Calculated properties

TPSS gives CuHfPd₂ (No. 123) a density of states within about 0.2 eV of the Fermi level of 0.315 states/eV per atom and a mean Fermi velocity of 6.210 10⁵ m/s.

SCAN predicts that PbHgSe2 (Amm2) (at 2 GPa) has a density of states within about 0.2 eV of the Fermi level of 0.288 states/eV per atom and a mean Fermi velocity of 4.486 10⁵ m/s.

GGA-PBEsol gives CrV2MoO6 (R3) a density of states within about 0.2 eV of the Fermi level of 0.601 states/eV per atom, a spin polarisation near the Fermi level of -14.00 % and a largest spin moment on one atom of 1.756 μB.

vdW-DF-cx predicts that LaTaSbO6 (P312) (on the lattice of LaRuSbO6) has a density of states within about 0.2 eV of the Fermi level of 0.470 states/eV per atom.